Computed values

compound, theory, remark, result
amorphous Be0.9Y0.1O1.05 on 4H-SiC, DFT (r2SCAN), a learned potential made the glass, dielectric layer mass density 2.78 g cm⁻³; insulator ε∞ 2.77
fcc Cu (100) contact to orthorhombic RbO (011), r2SCAN+rVV10 with HSE06 band edges, this method failed a lab check: a barrier's change between two metals on one substrate, n-type Schottky barrier 2.67 eV; p-type Schottky barrier 0.833 eV
Pb(111) on MoN(10−11) (δ-MoN structure), r2SCAN+rVV10, -, work of separation 1.71 J m⁻²; metal–substrate work of adhesion Wa (not exceeding 2σ_metal) 0.931 J m⁻²; wetting angle θ 0 deg; interfacial distance 2.27 Å
Re (0001)/TaN (110) (rock salt structure) interface, r2SCAN+rVV10, -, interfacial distance 2.04 Å
"cubic Ge (110) with a cubic CsPbCl3 (110) overlayer, fit 2", r2SCAN+rVV10, -, work of separation 0.524 J m⁻²; shortest distance across the interface 2.34 Å; interfacial dipole -0.349 eV
"junction between Ga0.5Al0.5P and Ga0.0625Al0.9375P, strained to GaP (110)", HSE06 + spin-orbit coupling, -, conduction band offset ΔEc (positive if lower in the first layer) -0.264 eV; valence band offset ΔEv (positive if lower in the second layer) 0.255 eV; theoretical energy gap of the first layer 2.20 eV; theoretical energy gap of the second layer 2.19 eV
perovskite HfSrS3, DFT (r2SCAN), -, ρ_calc 5.17 g cm⁻³; energy relative to competing phases 7 meV atom⁻¹; E_coh 5.49 eV atom⁻¹
tetragonal BaO2 (001)/cubic SiC2N4 (110) interface, r2SCAN+rVV10 with HSE06 band edges, -, valence band offset ΔEv (positive if lower in the substrate) 1.80 eV; conduction band offset ΔEc (positive if lower in the substrate) 0.0957 eV